{"formula": "MoGa2Si", "sg": "P4/mmm", "xc": "DFT (r2SCAN)", "total magnetic moment per atom [μ_B/atom]": 0.00}
{"formula": "CuFeAsI", "sg": "R3̄m, No. 166", "xc": "r²SCAN+rVV10", "total magnetic moment per atom [μ_B/atom]": 0.00}